First-principles data

With DFT-r2SCAN, we obtain for tetragonal Ir$_4$TiY$_2$Ge$_3$ (P-4m2) a D(E$_F$) of 0.51 per eV per atom.
Calculations on rhombohedral ordered KIn$_{0.5}$Ga$_{0.5}$F$_3$ (R-3) with DFT-HSE06 yield a theoretical E$_g$ of 4.53 eV.
With r²SCAN+rVV10, we obtain for trigonal TiLiKI$_6$ (P312) an EFG asymmetry parameter η at the Ti site of 0.00, a modulus of the titanium nuclear quadrupole coupling e²Qq/h of 1.37 MHz, a highest Ti NQR frequency of 0.293 MHz, a principal EFG component V$_{zz}$ at the I site of 31.0 ×10²¹ V/m², an EFG asymmetry parameter η at the I site of 0.02 and a modulus of the iodine nuclear quadrupole coupling e²Qq/h of 515 MHz.
Calculations on orthorhombic Au$_3$Cu$_2$Mg$_2$ (Cmmm) with DFT-r2SCAN yield a D(E$_F$) of 0.29 per eV per atom.
Calculations on tetragonal AlZn$_2$Y$_3$ (P4/mmm) with DFT-r2SCAN yield an atomic volume of 22.9 Å³ per atom.
Calculations on monoclinic In$_2$Sr$_2$BaAs$_4$ (C2/m) with r²SCAN+rVV10 yield an atomic volume of 29.0 Å³ per atom.
Calculations on tetragonal AuNiTa$_2$ (P4mm) with DFT-r2SCAN (remark: elastically unstable) yield a stiffness coefficient c$_{11}$ of 236 GPa, a stiffness coefficient c$_{12}$ of 246 GPa, a stiffness coefficient c$_{13}$ of 184 GPa, a stiffness coefficient c$_{33}$ of 294 GPa, a stiffness coefficient c$_{44}$ of 104 GPa and a stiffness coefficient c$_{66}$ of 91.8 GPa.
With r²SCAN shifted to the HSE06 gap, we obtain for monoclinic Ca$_2$TeO$_5$ (P2$_1$/c) a direct absorption onset at α = 1 μm⁻¹ of 4.86 eV, a theoretical absorption onset energy minus bandgap of 0.34 eV, a direct absorption onset at α = 10 μm⁻¹ of 5.64 eV, an absorption coefficient at 589 nm from direct transitions of 0.00 per μm and a photovoltaic efficiency limit of a 0.5 μm film from direct optical transitions of 0.0 %.
With r²SCAN+rVV10, we obtain for monoclinic V$_2$BaF$_{12}$ (C2) a shear modulus μ of 6.1 GPa, a Young's modulus (Y) of 16.9 GPa, a transverse contraction ratio of 0.37, a theoretical density of 3.69 g/cc, a bulk modulus B of 22.0 GPa and an A^U of 14.
With DFT-r2SCAN, we obtain for orthorhombic titanium nickel tin (Pnma) an unscreened free-carrier plasma energy ħω_p of 2.10 eV, a minimum Drude plasma frequency over polarization directions of 1.92 eV, a lowest-energy plasmon of 16.02 eV, a total solar absorptance of an opaque surface of 49 %, a T$_{vis}$ of a 10 nm film of 28 % and a spectral extent of optical hyperbolicity of 0.00 eV.
Calculations on monoclinic Ag$_9$Ge$_2$O$_8$I (C2/m) with DFT-r2SCAN yield a stiffness coefficient c$_{11}$ of 126 GPa, a stiffness coefficient c$_{12}$ of 78.8 GPa, a stiffness coefficient c$_{13}$ of 79.4 GPa, a stiffness coefficient c$_{22}$ of 74.8 GPa, a stiffness coefficient c$_{23}$ of 59.7 GPa and a stiffness coefficient c$_{33}$ of 85.8 GPa.
With DFT-r2SCAN, we obtain for Sc5Rh2Ga5 (Immm) a mean Bader basin volume V$_{Bader}$ of Sc of 12.2 Å^3, a mean Bader basin volume V$_{Bader}$ of Rh of 23.6 Å^3 and a mean Bader basin volume V$_{Bader}$ of Ga of 21.5 Å^3.
Calculations on monoclinic MgSiSe$_3$ (P2$_1$/c) with r²SCAN+rVV10 shifted to the HSE06 gap yield a direct absorption onset at α = 1 μm⁻¹ of 3.17 eV, a theoretical absorption onset energy minus bandgap of 0.40 eV, a direct absorption onset at α = 10 μm⁻¹ of 3.45 eV, an absorption coefficient at 589 nm from direct transitions of 0.00 per μm and a photovoltaic efficiency limit of a 0.5 μm film from direct optical transitions of 3.3 %.
With DFT-r2SCAN, we obtain for Na4U3HfN8 (R-3m) a ΔE$_f$ of -1.29 eV per atom.
With DFT-r2SCAN, we obtain for trigonal LaLi$_3$As$_2$ (P-3m1) a B/G of 1.27, a longitudinal sound velocity v$_L$ of 4.98 km s⁻¹, a transverse speed of sound of 3.08 km s⁻¹, a mean sound velocity v$_m$ of 3.40 km s⁻¹, a Debye characteristic temperature of 377 K and a minimum lattice thermal conductivity of 0.86 W m-1 K-1.
Calculations on Zn(AsF6)F (Imma) with DFT-r2SCAN yield a splitting of the top two valence bands of 0.44 eV.
Calculations on tetragonal V$_5$Ge$_2$B (I4/mcm) with DFT-r2SCAN yield a modulus of the boron nuclear quadrupole coupling e²Qq/h of 1.13 MHz and a highest B NQR frequency of 0.565 MHz.
Calculations on rhombohedral PdCsF$_6$ (R-3m) with DFT-r2SCAN yield a theoretical density of 4.08 g/cc.
With r²SCAN+rVV10, we obtain for La8P3NTe4 (R-3m) a D(E$_F$) of 0.40 per eV per atom.
Calculations on RbDyS2 (R-3m) with r²SCAN+rVV10 yield a principal EFG component V$_{zz}$ at the Rb site of -7.00 ×10²¹ V/m², an EFG asymmetry parameter η at the Rb site of 0.00, a modulus of the rubidium nuclear quadrupole coupling e²Qq/h of 22.6 MHz, a highest Rb NQR frequency of 11.3 MHz, a principal EFG component V$_{zz}$ at the S site of -0.102 ×10²¹ V/m² and an EFG asymmetry parameter η at the S site of 0.00.
With r²SCAN+rVV10, we obtain for monoclinic NaH$_2$PO$_2$ (C2/m) a theoretical E$_g$ of 5.60 eV.
Calculations on monoclinic SrBaGeSe$_4$ (P2$_1$/m) with r²SCAN+rVV10 yield a ⟨q$_{Bader}$⟩(Ba) of 1.49 e, a ⟨q$_{Bader}$⟩(Sr) of 1.54 e, a ⟨q$_{Bader}$⟩(Ge) of 1.02 e and a ⟨q$_{Bader}$⟩(Se) of -1.01 e.
With DFT-r2SCAN, we obtain for monoclinic IrYLa (C2/m) an electronic density of states N(E$_F$) with SO coupling of 1.00 per eV per atom and an atomisation energy per atom including spin-orbit effects of 5.45 eV per atom.
With DFT-r2SCAN, we obtain for orthorhombic ordered Cr$_2$Ga$_{0.5}$Al$_{0.5}$ (Cmmm) a plasma energy of 1.24 eV, a v$_F$,rms of 2.09 ×10⁵ m/s, a ρ$_{0λ}$ product of 76.8 ×10⁻¹⁶ Ω m², a lowest Drude plasma frequency of 0.60 eV, an ω$_p$,max of 1.46 eV and a best-axis ρλ of 58.1 ×10⁻¹⁶ Ω m².
With r²SCAN shifted to the HSE06 gap, we obtain for trigonal Ru$_2$HgO$_6$ (P-31m) a n$_o$(589 nm) of 4.42 and a refractive index along the c axis at 589 nm of 3.58.
With DFT-r2SCAN, we obtain for Ba2Au7Sb (P-4m2) a worst-axis ρ$_{0λ}$ of 64.3 ×10⁻¹⁶ Ω m².
Calculations on NaAg4F5 (I4/m) with DFT-r2SCAN yield a d$_{NN}$(Na–F) of 2.22 Å and a d$_{NN}$(Ag–F) of 2.31 Å.
With DFT-r2SCAN, we obtain for rhombohedral Ir$_8$ScY$_3$ (R3m) an abs. cross section per particle volume (small sphere in water, 400–700 nm) of 9.5 μm²/μm³ and an abs. cross section per particle volume (small sphere in water, 700–1350 nm) of 3.1 μm²/μm³.
Calculations on monoclinic Ca$_6$SrBa$_{10}$ (C2/m) with DFT-r2SCAN yield a theoretical density of 2.84 g/cc.
Calculations on trigonal Pt$_8$LaCa$_3$ (P3m1) with DFT-r2SCAN yield a bandgap calculated with spin–orbit coupling (SOC) of 0.00 eV.
With DFT-r2SCAN, we obtain for cubic W$_4$InSe$_8$ (F-43m) a conduction-band effective mass of 7.70 m0.
With DFT-r2SCAN, we obtain for tetragonal Pt$_4$CaSb$_2$ (P4$_2$/mnm) a ΔE$_f$ of -0.57 eV per atom.